{"compound": "(32-52) twin GB in TaN (WC prototype)", "method": "PBEsol + Landauer transport", "remark": "the same calculation in r2SCAN missed its lab check on pure metals' clean boundaries; sensitive to the cell, as the crystal has few channels", "specific resistance [fΩ m²]": 25.6, "mean electron reflection probability [%]": 53.0, "Landauer conductance per area [×10¹⁵ S/m²]": 0.02067}